First-principles data

tetragonal indium aluminum arsenide (InAl3As4) (P-4m2) by GW (G0W0 from PBE) -> calculated band gap 1.76 eV
HfSi5N8 (Pm), +2.4% biaxial strain in the (001) plane by HSE06@PBE -> calculated smallest direct gap 4.521 eV
monoclinic In4PAsSb2 (Cm) by PBEsol -> energy of formation -0.11 eV per atom
cubic intermetallic Co3RhAl4 (Im-3m), -2.25% biaxial strain in (110), no Poisson relaxation by PBE (remark: doubtful) -> energy relative to the unstrained cell 18.65 meV/atom
ZrHf2S2Se4, two-dimensional crystal, +2% in-plane biaxial strain by LDA -> electron affinity 5.32 eV
HgZn3S4 (P-4m2) by r2SCAN -> volume 21.0 Å³ per atom
In2PI (P3m1), at 3 GPa by LDA -> volume 25.2 Å³ per atom
ZrVSi2 (Immm) by vdW-DF-cx (remark: doubtful: it includes the strain energy of another functional's geometry) -> energy of formation -0.38 eV per atom
rhombohedral aluminum lanthanum iron oxide (AlLaFe2O6) (R3) by PBE (remark: doubtful) -> hole mass (harmonic mean over directions) 3.289 m_e
tetragonal In3AsSb2 (I-4m2) by PBEsol (remark: without LO-TO splitting) -> top optical phonon 193 cm⁻¹
TeI, two-dimensional crystal, -1.5% in-plane biaxial strain by r2SCAN -> ionization potential 5.55 eV
monoclinic titanium vanadium oxide (TiVO4) (Pc) by PET-OMat-S (machine-learned potential) (remark: without LO-TO splitting) -> top optical phonon 755 cm⁻¹
monoclinic manganese vanadium arsenide (Mn3VAs3) (C2/m) by PBE -> lattice constant a 13.54 Å, lattice constant b 3.444 Å, lattice constant c 9.216 Å, β of the conventional cell 102.9 °
orthorhombic Fe2BaP2I2 (Immm), spin-restricted by PBEsol (remark: doubtful) -> energy relative to the ferromagnetic start 66.82 meV per Fe atom
monoclinic palladium cobalt nickel oxide (Pd2CoNiO4) (P2/m), uniaxially strained by -3% along [001] by PBEsol -> longest distance from Pd to its first shell of neighbours 1.954 Å, mean transverse strain 1.228 %
layered NbLiO2, (0001) plane strained biaxially by +2% by MACE-MPA-0 (machine-learned potential) -> lowest optical phonon at the zone centre (negative if imaginary) 59.56 cm⁻¹